First-principles data

## amorphous Ga-Zn oxide (Ga:Zn = 1:5), Ga atom (bonded to 4 O; 3.60 Å from the defect) at an O vacancy holding one H (charge +1; as H on metal; the missing O was bonded to 2 Ga and 1 Zn; nearest metals Ga at 1.7 Å, Zn at 2.0 Å, Ga at 2.9 Å, Zn at 3.1 Å and Ga at 3.4 Å)
LAK on r2SCAN geometries results
remark: such values missed their lab check; a learned potential made the glass
gallium-71 quadrupolar coupling C_Q: -10.5 MHz